Computed values

Y₆SbP₂Se₃ (P1̄), Br at the P position, 1 out of 6 by r2SCAN -> N(E) within ~0.4 eV of E_F 0.349 states/eV per atom
NaCl-type InAs by vdW-DF-cx -> formation energy from the elements -0.09 eV per atom [measured: InAs (F-43m): formation enthalpy -57.74 kJ/mol, or -0.2992 eV/atom (298 K)]
LaAg₄Al₂ intermetallic, slab model of the (100) surface, film thickness ~10 Å, plane indexed on the ordered lattice, Cu replacing the outermost Ag atoms by HSE06 -> work function φ 3.74 eV
Sr2Al3Sn (R-3m), Na substituting for Sr, 1 in 8 by optB88-vdW (remark: doubtful: it includes the strain energy of another functional's geometry) -> substitution energy E_sub 1.10 eV